According to PBEsol, hexagonal zirconium monoxide(10-10) [P-62m, No. 189] (thickness t = 16.7 Å) has an average DOS within approximately ±0.2 eV of the Fermi level of 0.372 states/eV per atom.
At the PET-MAD-S 1.6 (machine-learned potential) level, Ta2WAl [P4/mmm, No. 123] shows a bulk modulus K of 177 GPa.
According to r²SCAN+rVV10, a neutral lanthanum interstitial in La2H2Cl3I [P3m1, No. 156] (relative to the pure elements, supercell of 32 atoms) (remark: doubtful: it includes the strain energy of another functional's geometry) has a formation enthalpy of 1.26 eV.
At the PBEsol level, Sn substituting for P in Sr2CaP2O8 [R-3m] (1 in 8) shows a substitutional energy of 8.07 eV.